Calculated properties

compound & space group & functional & result \\
\hline
Y$_5$PtTe$_4$ & I4/mmm & r2SCAN+rVV10 & reflectance at a wavelength of 450 nm 30 %; reflectance at a wavelength of 550 nm 22 %; reflectance at a wavelength of 633 nm 20 %; reflectance at a wavelength of 650 nm 22 % \\
Ba3In2Sn2 & Immm & r2SCAN & ρλ along the worst axis 470 ×10⁻¹⁶ Ω m² \\
double perovskite Ca$_2$MgWO$_6$ & - & r2SCAN & E_above_hull 0.0 meV atom⁻¹; cohesive energy (E$_{coh}$) 6.10 eV/atom; volumetric mass density 5.52 g cm⁻³; SOC-corrected formation energy -3.008 eV/atom \\
V5Fe & Cmmm & r2SCAN & minimum V–V interatomic distance 2.51 Å; V–Fe nearest-neighbor distance 2.52 Å \\